DFT results

r²SCANh predicts that Ni$_{4}$In$_{2}$RhRuO$_{12}$ [R3] has a heat of formation of -1.32 eV/atom.
DFT (r2SCAN) gives ScPt$_{5}$Ge [P4/mmm] a heat of formation of -0.74 eV/atom.
DFT (r2SCAN) gives Ba$_{5}$Sn$_{2}$O$_{9}$ [I4/mmm] a magnetization M of 0.00 Bohr magnetons per atom.
DFT (r2SCAN) predicts that MgWOsZn [F-43m] has a mass density of 13.10 g/cm^3, a ΔE vs. competing phases of 186 meV per atom and a cohesion energy of 4.74 eV/atom.
DFT (r2SCAN) gives Y6NiCuGe4 [P2/c] a maximum local moment m$_{max}$ of 0.13 Bohr magnetons, a μ$_{0M}$ of 0.08 T, a magnitude of the spin polarisation P at the Fermi energy of 26 % and a ferromagnetic stabilization energy relative to the lowest competing magnetic order of 8 meV per magnetic atom.
r²SCAN+rVV10 predicts that BaAlON [Cmce] has a heat of formation of -2.19 eV/atom.
DFT (r2SCAN) gives Mg3Si2 [P4/mbm] an atomic volume of 19.0 Å^3/atom.
DFT (LDA) gives Cd2Hf4HgN2Tl [No. 12] an atomic volume of 16.9 Å^3/atom.
DFT (r2SCAN) predicts that Nb10Co2Pt3 [Pmn21] has an atomic volume of 16.4 Å^3/atom.
DFT (r2SCAN) predicts that TiTa$_{2}$Co$_{2}$CuInSn$_{2}$(132) [Imm2] (no spin) (remark: may be polar) has a surface energy σ of 2.21 J m⁻².
DFT (r2SCAN) predicts that the (221) surface of Lu2InSi2 [P4/mbm] has a surface energy σ of 1.10 J m⁻².
DFT (r2SCAN) predicts that YB$_{3}$O$_{6}$ [P2$_{1}$/c] has an incompressibility of 128 GPa.
Experimentally, WO3 (P21/c) has a bulk modulus of 27 GPa. DFT (r2SCAN) predicts that WO$_{3}$ [Cc] has an incompressibility of 101 GPa.
DFT (r2SCAN) gives Ti$_{2}$Ta$_{2}$C$_{3}$ [C2/m] a magnetization M of 0.00 Bohr magnetons per atom.
DFT (r2SCAN) predicts that Ga-III [I4/mmm] has a magnetization M of 0.00 Bohr magnetons per atom.
In experiments on LaCuOSe (P4/nmm), the band gap is 2.8 eV (direct). hybrid DFT (HSE06) predicts that LaCuOSe [P4/nmm] has a theoretical E$_{g}$ of 2.70 eV.